First-principles data

Within r2SCAN, InGaZnO4 (space group R3m) with 6.25% Nb substitution on the Zn sublattice (7.7×10²⁰ cm⁻³) (crystal with Ga and Zn in separate layers, periodic array of neutral dopants, at the undoped r2SCAN lattice, site symmetry 3m) (remark: not checked against measurements) is found to have a mean nearest-neighbor distance of Nb of 2.051 Å, a shortest nearest-neighbor distance of Nb of 1.985 Å, a longest nearest-neighbor distance of Nb of 2.253 Å, a displacement of Nb from the lattice site of 0.09 Å, a magnetic moment per dopant of 1.48 μB and a mean nearest-neighbor distance of the replaced atom in the undoped host of 1.987 Å.
InGaZnO4 (R3m) with Nb on 11.1% of the Zn sites (1.4×10²¹ cm⁻³) (crystal with Ga and Zn in separate layers, periodic array of neutral dopants, at the undoped r2SCAN lattice, site symmetry m) was studied in r2SCAN (remark: not checked against measurements; the cell's shape limits the site symmetry), where its mean nearest-neighbor distance of Nb equals 2.077 Å, its shortest nearest-neighbor distance of Nb equals 2.007 Å, its longest nearest-neighbor distance of Nb equals 2.248 Å, its displacement of Nb from the lattice site equals 0.11 Å and its mean nearest-neighbor distance of the replaced atom in the undoped host equals 1.987 Å.
2H-MoSe2 (P63/mmc) with Nb on 12.5% of the Mo sites (2.0×10²¹ cm⁻³) (bulk layered crystal, periodic array of neutral dopants, at the undoped r2SCAN+rVV10 lattice, site symmetry -6m2) was studied in r2SCAN+rVV10 (remark: not checked against measurements), where its mean nearest-neighbor distance of Nb equals 2.559 Å, its displacement of Nb from the lattice site equals 0.00 Å and its mean nearest-neighbor distance of the replaced atom in the undoped host equals 2.530 Å.
Within r2SCAN+rVV10, 2H-WS2 (P63/mmc) substitutionally doped with niobium to 5.7×10²⁰ cm⁻³ (3.12% of the tungsten sites) (bulk layered crystal, periodic array of neutral dopants, at the undoped r2SCAN+rVV10 lattice, site symmetry -6m2) (remark: not checked against measurements) is found to have a mean nearest-neighbor distance of Nb of 2.447 Å, a displacement of Nb from the lattice site of 0.00 Å and a mean nearest-neighbor distance of the replaced atom in the undoped host of 2.409 Å.